Calculated properties

DFT-LDA run on orthorhombic KLiTa2O6 (No. 25) (remark: doubtful: it includes the strain energy of another functional's geometry) finished: formation energy from the elements = -2.98 eV atom⁻¹
DFT (PBE) run on cubic AgIn (No. 221) finished: formation energy from the elements = 0.04 eV atom⁻¹
TPSS run on monoclinic barium sulphite (No. 11) (remark: doubtful: it includes the strain energy of another functional's geometry) finished: formation energy from the elements = -2.18 eV atom⁻¹ [observed: formation enthalpy = -282.6 kcal/mol (298 K)]
PET-OMAD-S (machine-learned potential) run on rhombohedral Ti3V3GaGe (No. 146) finished: formation energy from the elements = -0.32 eV atom⁻¹
PET-OMAD-S (machine-learned potential) run on orthorhombic HgSi4 (No. 69) finished: formation energy from the elements = 0.27 eV atom⁻¹
DFT (PBEsol) run on TlScSSe (R3m) finished: formation energy from the elements = -1.33 eV atom⁻¹
PET-OMat-S (machine-learned potential) run on cubic HfZr2Ga (No. 225) finished: formation energy from the elements = -0.09 eV atom⁻¹
WC run on NbZrTiO6 (P3m1) (remark: doubtful: it includes the strain energy of another functional's geometry) finished: formation energy from the elements = -3.12 eV atom⁻¹
rev-vdW-DF2 run on orthorhombic ScB2N3 (No. 38) finished: formation energy from the elements = -0.99 eV atom⁻¹
DFT (PBE) run on tetragonal Y5Pd2Bi (No. 140) (remark: doubtful: it includes the strain energy of another functional's geometry) finished: formation energy from the elements = -0.70 eV atom⁻¹
PBE+D3(BJ) run on Ca2ZnBi2 (Ibam) finished: formation energy from the elements = -0.64 eV atom⁻¹
PBE+D3(BJ) run on trigonal Zn8S4Te3Se (No. 156) (remark: doubtful: it includes the strain energy of another functional's geometry) finished: formation energy from the elements = -0.58 eV atom⁻¹